Relaxed structures from a DFT study of these cases:
- an O vacancy with added H near the interface of Al2O3 on In-terminated InP(001)
- an O vacancy near the interface of Al2O3 on In-terminated InP(001)

They can include metastable forms and reference structures, such as a clean host or a free molecule. Learned potentials proposed many of the starting structures, and made any amorphous part.

A periodic cell (Al58H3In56O97P48, charge +2, net moment 1 μB), relaxed in HSE06:
262
Lattice="11.8136 0 0 0 11.8136 0 0.3338 0.4991 31.6408" pbc="T T T"
In 0.542 0.094 0.109
O 7.891 10.719 0.114
In 8.977 3.102 0.201
In 11.485 6.346 0.212
In 2.781 3.356 0.314
In 6.114 11.763 0.484
In 2.975 9.023 0.917
In 8.947 9.179 1.019
P 4.566 4.758 1.561
P 7.435 1.74 1.691
P 10.308 4.655 1.719
P 1.562 1.692 1.823
P 1.388 7.404 1.84
P 7.307 7.442 1.785
P 10.675 10.752 1.876
P 4.546 10.565 2.022
In 8.994 0.288 3.227
In 5.922 3.238 3.151
In 11.835 3.171 3.205
In 3.078 6.052 3.237
In 8.845 6.059 3.286
In 0.088 9.09 3.341
In 2.988 0.285 3.386
In 5.974 8.95 3.394
P 4.557 1.737 4.722
P 1.566 4.587 4.682
P 7.394 4.595 4.749
P 10.38 7.556 4.703
P 7.519 10.535 4.67
P 10.393 1.745 4.758
P 4.435 7.541 4.8
P 1.577 10.531 4.805
In 6.017 0.19 6.167
In 11.86 0.209 6.212
In 3.027 3.145 6.213
In 8.9 3.166 6.243
In 0.084 6.088 6.16
In 5.959 6.079 6.248
In 8.943 9.053 6.201
In 3.017 9.057 6.289
P 1.557 1.659 7.674
P 7.452 1.653 7.69
P 4.487 4.604 7.706
P 10.419 4.638 7.664
P 1.521 7.553 7.688
P 7.455 7.583 7.671
P 4.533 10.549 7.672
P 10.4 10.525 7.681
In 11.883 3.137 9.133
In 8.946 6.112 9.144
In 3.034 0.184 9.158
In 8.928 0.181 9.166
In 5.975 3.128 9.168
In 3.005 6.083 9.159
In 11.857 9.03 9.159
In 5.978 9.054 9.153
P 4.508 1.652 10.645
P 10.42 1.664 10.615
P 1.54 4.598 10.623
P 7.473 4.622 10.608
P 4.502 7.553 10.608
P 1.527 10.517 10.606
P 7.441 10.524 10.634
P 10.411 7.551 10.663
In 2.981 9.004 12.044
In 6.001 0.2 12.131
In 3.019 3.132 12.091
In 8.958 3.157 12.08
In 11.876 6.028 12.125
In 5.991 6.088 12.084
In 8.903 9.038 12.094
In 11.875 11.988 12.102
P 4.437 10.499 13.494
P 1.528 1.688 13.572
P 7.519 1.695 13.582
P 10.428 4.549 13.643
P 4.547 4.567 13.562
P 1.566 7.506 13.57
P 7.448 7.553 13.588
P 10.333 10.552 13.552
In 11.759 8.951 14.902
In 3.07 6.018 15.02
In 5.935 9.093 14.962
In 3.035 12.023 14.961
In 8.984 0.272 15.135
In 6.033 3.128 15.064
In 8.922 6.041 15.05
In 11.837 3.01 15.173
P 1.452 10.479 16.273
P 7.184 10.773 16.418
P 4.721 1.406 16.504
P 1.571 4.576 16.547
P 4.652 7.462 16.483
P 10.373 7.532 16.514
P 7.512 4.56 16.659
P 10.578 1.452 16.776
In 8.759 9.18 17.439
In 3.273 3.091 17.495
In 2.932 8.881 17.524
In 6.451 6.437 18.018
In 8.992 2.964 18.074
In 11.925 6.04 18.173
O 1.375 7.736 18.334
In 11.83 10.93 18.301
In 6.179 0.298 18.522
O 9.782 10.696 18.564
O 7.363 8.166 18.699
O 7.72 1.612 19.216
O 2.355 10.063 19.214
O 4.283 3.199 19.307
H 9.745 3.788 19.405
H 11.427 1.626 19.611
O 3.386 5.948 19.75
Al 1.213 8.625 19.821
O 4.925 9.473 19.846
O 4.355 0.444 19.851
O 7.344 10.764 19.854
Al 4.567 4.76 20.035
O 6.06 5.768 20.028
Al 6.604 9.172 19.964
O 11.724 9.764 20.127
Al 9.077 10.896 20.143
O 0.262 1.36 20.281
O 0.511 4.371 20.308
Al 3.688 10.62 20.251
O 11.814 7.273 20.663
Al 4.243 2.026 20.797
Al 7.805 1.739 20.98
Al 0.852 2.907 21.123
O 2.342 8.28 21.129
O 9.563 0.516 21.191
Al 3.113 6.758 21.222
O 6.046 2.259 21.264
O 9.339 9.564 21.265
Al 0.346 5.705 21.399
O 2.596 2.87 21.458
O 6.984 8.221 21.453
Al 10.896 8.631 21.462
Al 6.072 6.709 21.579
O 4.694 4.201 21.708
O 8.273 3.322 21.782
Al 11.258 0.88 21.949
O 2.958 10.654 21.941
O 2.055 5.685 22.21
O 7.396 0.527 22.296
O 11.124 2.648 22.307
Al 6.478 3.864 22.257
O 4.477 6.944 22.306
O 10.777 5.283 22.381
O 4.2 1.039 22.472
Al 9.781 3.847 22.601
Al 8.374 8.662 22.568
Al 2.082 9.231 22.575
O 1.17 1.002 22.7
Al 3.091 4.192 22.663
O 9.853 7.674 22.7
O 0.289 9.198 22.701
O 6.782 5.609 22.761
Al 5.864 1.193 22.899
Al 8.93 11.747 23.032
Al 2.746 11.997 23.099
O 10.756 11.554 23.249
O 6.325 2.834 23.722
O 8.425 10.173 23.699
Al 10.157 6.293 23.825
O 1.631 3.75 23.858
O 2.801 8.233 23.853
O 4.154 4.838 24.023
Al 11.726 10.305 24.006
O 9.026 1.456 24.116
O 9.217 4.674 24.143
Al 3.764 6.702 24.14
O 7.607 7.874 24.069
Al 1.293 2.053 24.154
O 1.738 10.549 24.243
Al 6.715 6.43 24.403
O 11.846 6.424 24.531
O 6.27 0.531 24.643
O 2.798 1.216 24.657
Al 7.392 1.875 24.745
Al 1.215 5.176 24.908
O 5.208 7.192 25.032
Al 7.88 9.266 25.128
Al 2.372 9.202 25.251
O 11.94 1.514 25.354
Al 5.167 4.356 25.366
O 6.863 4.954 25.386
O 10.956 9.523 25.381
Al 10.144 1.704 25.506
O 2.602 6.075 25.474
O 9.645 7.093 25.466
O 6.235 9.749 25.608
Al 8.584 4.209 25.819
Al 11.477 7.712 25.801
O 10.287 3.397 26.08
Al 6.054 11.407 26.126
Al 3.681 1.417 26.18
O 7.935 2.549 26.218
O 4.721 2.866 26.185
O 1.252 8.408 26.336
O 3.631 9.14 26.413
O 1.102 4.341 26.491
Al 5.304 8.453 26.494
O 9.611 12.207 26.569
O 8.634 9.569 26.71
O 4.548 11.873 26.829
O 4.595 5.247 26.925
Al 10.27 10.439 26.861
Al 0.719 1.026 26.991
O 6.746 7.418 27.131
Al 2.698 5.175 27.163
Al 9.458 6.613 27.155
O 11.225 6.637 27.243
O 12.044 11.212 27.169
O 2.341 1.52 27.341
Al 11.496 3.684 27.331
O 8.734 5.052 27.403
O 6.905 12.161 27.497
Al 8.378 1.307 27.728
Al 2.564 8.199 27.652
Al 4.852 3.653 27.925
O 11.485 2.022 28.017
Al 5.709 6.274 28.093
O 4.325 7.598 28.105
Al 7.71 8.761 28.118
O 2.025 6.525 28.154
O 6.036 9.532 28.282
O 3.123 3.859 28.365
O 10.784 9.511 28.413
O 6.257 4.608 28.564
Al 0.374 6.219 28.63
O 8.957 7.467 28.556
Al 5.345 12.227 28.618
O 4.879 2.117 28.714
Al 0.4 10.439 28.745
O 8.602 2.712 28.783
O 1.974 9.575 28.804
Al 7.973 4.301 28.901
O 11.75 4.51 28.883
Al 3.045 2.011 29.013
O 9.198 12.173 29.134
Al 5.177 8.512 29.413
O 3.65 11.996 29.355
Al 10.661 1.289 29.466
O 8.393 9.519 29.606
Al 10.02 8.418 29.653
O 6.058 7.041 29.819
O 11.558 7.222 29.842
Al 3.012 10.517 29.927
O 11.818 11.771 29.873
Al 8.049 11.163 30.016
O 6.404 11.888 30.047
O 1.686 2.201 30.14
Al 0.566 3.557 30.284
O 4.158 9.311 30.543
O 8.149 4.884 30.602
O 10.887 2.563 30.737
H 4.177 3.051 30.826
O 1.307 4.795 31.269
O 10.273 8.435 31.406
O 2.127 10.797 31.398
In 6.775 6.239 31.607

A periodic cell (Al58H2In56O98P48), relaxed in r2SCAN:
262
Lattice="11.8136 0 0 0 11.8136 0 0.3338 0.4991 31.6408" pbc="T T T"
In 0.478 0.12 0.057
O 7.9 10.726 0.113
In 8.981 3.172 0.222
In 11.43 6.311 0.247
In 2.752 3.463 0.445
In 6.105 11.76 0.473
In 2.946 8.996 0.938
In 8.877 9.142 1.095
P 7.359 1.804 1.673
P 4.381 4.976 1.684
P 1.463 1.716 1.826
P 10.24 4.694 1.82
P 7.127 7.542 1.844
P 1.289 7.443 1.884
P 10.601 10.789 1.869
P 4.489 10.604 2.022
In 5.771 3.354 3.075
In 8.886 0.318 3.204
In 11.758 3.192 3.249
In 8.69 6.157 3.273
In 2.913 0.321 3.369
In 2.872 6.035 3.364
In 11.812 9.142 3.35
In 5.939 9.035 3.47
P 4.471 1.796 4.725
P 10.28 7.604 4.738
P 10.284 1.76 4.779
P 1.382 4.606 4.837
P 7.286 4.627 4.751
P 4.316 7.608 4.831
P 1.503 10.573 4.83
P 7.427 10.649 4.771
In 11.764 0.24 6.211
In 5.905 0.281 6.211
In 2.935 3.164 6.239
In 8.788 3.203 6.233
In 5.847 6.125 6.223
In 11.737 6.138 6.24
In 8.846 9.104 6.219
In 2.932 9.099 6.322
P 1.454 1.677 7.712
P 4.4 4.641 7.729
P 10.281 4.649 7.734
P 1.426 7.595 7.737
P 7.353 7.612 7.69
P 4.44 10.598 7.728
P 10.318 10.561 7.719
P 7.364 1.712 7.751
In 2.92 0.208 9.189
In 8.839 0.209 9.187
In 11.778 3.147 9.16
In 5.879 3.181 9.195
In 2.921 6.114 9.171
In 8.815 6.14 9.173
In 5.888 9.078 9.171
In 11.769 9.071 9.186
P 1.449 4.625 10.64
P 4.406 1.686 10.661
P 10.337 1.659 10.681
P 7.361 4.66 10.674
P 4.427 7.564 10.66
P 10.32 7.572 10.673
P 1.439 10.532 10.672
P 7.366 10.533 10.669
In 5.891 0.214 12.112
In 2.93 3.165 12.097
In 8.856 3.171 12.094
In 11.79 6.064 12.122
In 2.899 9.008 12.082
In 8.835 9.04 12.116
In 5.903 6.114 12.166
In 11.783 11.973 12.178
P 4.375 10.5 13.517
P 1.459 1.721 13.594
P 7.38 1.713 13.57
P 4.427 4.586 13.63
P 10.338 4.592 13.631
P 1.482 7.501 13.619
P 10.268 10.481 13.638
P 7.426 7.551 13.658
In 11.712 8.89 15.036
In 5.896 9.102 14.973
In 2.954 12.024 14.957
In 8.851 0.277 15.069
In 11.704 3.033 15.129
In 5.929 3.136 15.098
In 2.969 6.041 15.099
In 8.872 6.006 15.139
P 1.381 10.518 16.299
P 4.646 1.377 16.526
P 4.619 7.472 16.503
P 7.19 10.711 16.454
P 10.447 1.455 16.619
P 1.455 4.549 16.623
P 7.426 4.529 16.697
P 10.413 7.359 16.715
In 2.986 9.017 17.486
In 8.816 9.14 17.484
In 3.156 3.009 17.552
In 6.431 6.454 18.022
In 9.045 2.958 18.051
O 1.482 7.802 18.346
In 11.811 11.197 18.314
In 0.36 6.064 18.377
In 6.215 0.305 18.526
O 9.789 10.695 18.54
O 7.369 8.163 18.726
O 11.854 1.324 19.113
O 7.791 1.617 19.2
H 9.785 4.036 19.205
O 2.421 10.153 19.219
O 4.296 3.216 19.281
O 3.353 5.946 19.734
Al 1.298 8.784 19.776
O 4.408 0.482 19.865
O 4.954 9.492 19.874
O 7.381 10.78 19.869
Al 4.562 4.775 20.023
O 6.048 5.788 20.037
Al 6.637 9.191 19.986
O 0.532 4.499 20.134
O 11.747 9.801 20.131
Al 9.13 10.911 20.131
Al 3.745 10.673 20.277
O 0.665 1.173 20.476
O 11.81 7.23 20.537
Al 4.267 2.083 20.796
Al 0.845 2.945 20.918
Al 7.856 1.737 20.963
O 2.334 8.304 21.123
O 9.632 0.509 21.189
O 6.094 2.265 21.228
Al 3.123 6.789 21.206
O 9.369 9.556 21.239
O 2.562 2.949 21.397
Al 0.397 5.734 21.397
Al 10.939 8.64 21.406
O 7.013 8.233 21.468
Al 6.096 6.726 21.587
O 8.317 3.336 21.725
O 4.703 4.162 21.686
Al 11.372 0.868 21.944
O 3.03 10.66 21.968
O 11.171 2.676 22.098
Al 6.517 3.867 22.231
O 2.067 5.692 22.182
O 7.438 0.526 22.275
O 10.842 5.273 22.339
O 4.489 6.938 22.283
O 4.211 1.11 22.456
Al 9.834 3.84 22.529
Al 8.43 8.655 22.563
Al 2.118 9.243 22.597
Al 3.097 4.188 22.66
O 6.805 5.61 22.749
O 9.91 7.653 22.653
O 0.318 9.172 22.686
O 1.222 0.997 22.81
Al 5.896 1.198 22.867
Al 8.991 11.743 22.999
Al 2.795 12.009 23.122
O 10.813 11.549 23.246
O 6.385 2.824 23.687
O 8.476 10.171 23.685
Al 10.22 6.282 23.799
O 1.687 3.748 23.881
O 2.833 8.21 23.852
O 4.193 4.824 24.012
Al 11.762 10.285 24.005
O 9.087 1.461 24.069
O 9.266 4.663 24.065
O 7.674 7.862 24.058
Al 1.393 2.051 24.224
Al 3.805 6.69 24.16
O 1.779 10.517 24.233
Al 6.768 6.429 24.418
O 11.919 6.399 24.503
O 6.287 0.516 24.604
O 2.898 1.201 24.687
Al 7.437 1.845 24.715
Al 1.275 5.159 24.953
O 5.253 7.18 25.018
Al 7.913 9.263 25.122
O 6.925 4.923 25.347
Al 2.42 9.188 25.262
O 12.026 1.457 25.374
Al 5.22 4.341 25.365
O 9.72 7.066 25.428
O 11 9.487 25.371
Al 10.233 1.656 25.462
O 2.668 6.063 25.508
O 6.258 9.725 25.572
Al 8.66 4.163 25.724
Al 11.541 7.686 25.79
O 10.381 3.363 25.969
Al 6.058 11.378 26.084
Al 3.738 1.409 26.222
O 7.986 2.52 26.182
O 4.804 2.837 26.182
O 1.304 8.379 26.331
O 3.674 9.152 26.417
O 1.177 4.302 26.51
Al 5.343 8.446 26.543
O 9.657 12.139 26.483
O 8.668 9.54 26.704
O 4.567 11.827 26.829
O 4.694 5.215 26.941
Al 10.316 10.387 26.871
Al 0.774 0.986 27.04
Al 9.533 6.581 27.12
O 6.821 7.371 27.058
Al 2.776 5.165 27.217
O 11.298 6.61 27.227
O 12.083 11.167 27.176
Al 11.53 3.656 27.307
O 8.875 4.988 27.279
O 2.391 1.524 27.366
O 6.922 12.124 27.439
Al 8.443 1.161 27.64
Al 2.602 8.184 27.672
Al 4.97 3.611 27.935
O 11.513 2.002 27.985
Al 5.86 6.207 28.081
O 4.358 7.56 28.063
Al 7.741 8.691 28.109
O 2.054 6.507 28.185
O 6.046 9.458 28.228
O 3.233 3.848 28.389
O 10.796 9.478 28.433
O 6.468 4.492 28.477
O 9.009 7.428 28.509
O 8.932 2.558 28.635
Al 5.361 12.169 28.609
O 4.939 2.072 28.719
Al 0.397 6.197 28.665
Al 8.229 4.161 28.755
O 1.98 9.559 28.809
Al 0.394 10.437 28.792
O 11.785 4.479 28.861
Al 3.096 2.018 29.058
O 9.191 12.028 29.061
Al 10.526 1.374 29.408
Al 5.208 8.432 29.416
O 3.67 11.972 29.363
O 8.371 9.432 29.622
O 6.15 6.983 29.718
Al 10.017 8.37 29.68
O 11.76 11.815 29.834
O 11.559 7.218 29.855
Al 3.028 10.49 29.94
Al 8.058 11.084 30.026
O 6.415 11.811 30.017
O 1.709 2.212 30.136
Al 0.556 3.542 30.3
O 8.734 4.818 30.259
O 4.175 9.266 30.529
O 10.907 2.526 30.765
H 4.124 3.104 30.933
O 1.243 4.823 31.276
O 10.227 8.41 31.442
O 2.095 10.787 31.381
In 7.011 5.955 31.515
